Calculated properties

Crystal, Symmetry, Theory, net magnetization [μB per atom]
K3PdCoO4, Cmcm, r2SCAN, 0.0